First-principles data

Q: What does CCSD(T)//ωB97X-D3(BJ) give for the gas-phase dissociative electron attachment e⁻ + HfF(NH2) → HfF + NH2⁻ (remark: not checked against measurements; the spin-orbit correction may lower a closed shell slightly too much)?
A: The thermochemical threshold at 0 K is 3.72 eV.

Task: estimate the B2GP-PLYP-D3(BJ)//ωB97X-D3(BJ) result for the gas-phase dissociative ionization e⁻ + Hf(NMe2)(OH)2 → Hf(OH)2 + NMe2⁺ + 2 e⁻ (remark: not checked against measurements; a ground state's spin is unsure; the ion is taken intact, though it has a lower isomer).
Answer: thermochemical threshold at 0 K 12.65 eV

Q: What does ωB97M-V//ωB97X-D3(BJ) give for the gas-phase dissociative electron attachment e⁻ + Hf(O)H2 → Hf(O)H⁻ + H (remark: not checked against measurements)?
A: The thermochemical threshold at 0 K is 1.58 eV.

Task: estimate the ωB97M-V//ωB97X-D3(BJ) result for the gas-phase dissociative ionization e⁻ + Hf(OiPr)2 → Hf(OiPr) + OiPr⁺ (rearranged) + 2 e⁻ (remark: not checked against measurements).
Answer: thermochemical threshold at 0 K 10.78 eV